Simulation summary

- fluorite-type AuGa₂, +3% uniaxial strain along [001], other dimensions held: PBEsol ⟨dNN⟩ 2.662 Å, min. Ga–1NN distance 2.662 Å, maximum distance from Ga to its first-shell neighbors 2.662 Å
- TiAl₃ (titanium trialuminide) (I4/mmm), on the lattice of VAl3: PBEsol ⟨dNN⟩ 2.643 Å, ⟨dNN⟩ (Ti site, 12-fold coordination) 2.736 Å
- V₂CN (P3m1), on the lattice of Nb2CN: PBEsol ⟨dNN⟩ 2.031 Å, ⟨dNN⟩ (V site, 4-fold coordination) 2.058 Å
- Ba₂Si (dibarium silicide) (Pnma), on the lattice of Sr2Si: PBEsol ⟨dNN⟩ 3.130 Å, Ba-site bond distance averaged over the first neighbor shell 3.251 Å
- PtZn (P4/mmm), on the lattice of NiZn: PBEsol ⟨dNN⟩ 2.481 Å, ⟨dNN⟩ (Pt site, 12-fold coordination) 2.543 Å
- NbZrRuC (P6̄m2), on the lattice of NbMoRuC: r²SCAN ⟨dNN⟩ 2.299 Å, ⟨dNN⟩ (Zr site, 3-fold coordination) 2.232 Å
- ordered In₀.₅Al₀.₅N (R3̄m), +2% biaxial strain in the (0001) plane, other dimensions held: PBEsol ⟨dNN⟩ 2.170 Å, min. Al–1NN distance 2.122 Å, maximum distance from Al to its first-shell neighbors 2.122 Å
- NbCo₂Al (P4/mmm), on the lattice of NbRu2Al: PBEsol ⟨dNN⟩ 2.649 Å, ⟨dNN⟩ (Co site, 14-fold coordination) 2.828 Å
- fcc niobium dihydride, +2.4% uniaxial strain along [001], other dimensions held: PBEsol ⟨dNN⟩ 1.972 Å, min. Nb–1NN distance 1.972 Å, maximum distance from Nb to its first-shell neighbors 1.972 Å
- TiCu₂Al (P2/m), on the lattice of NiCu2Al: PBEsol ⟨dNN⟩ 2.480 Å, ⟨dNN⟩ (Ti site, 12-fold coordination) 2.554 Å
- GeC (R-3m), +2.4% biaxial strain in the (0001) plane, other dimensions held: PBEsol ⟨dNN⟩ 1.799 Å, min. Ge–1NN distance 2.034 Å, maximum distance from Ge to its first-shell neighbors 2.034 Å
- TaAl₃ (tantalum trialuminide) (Cmmm), on the lattice of TaW3: PBEsol ⟨dNN⟩ 2.734 Å, ⟨dNN⟩ (Al site, 8-fold coordination) 2.759 Å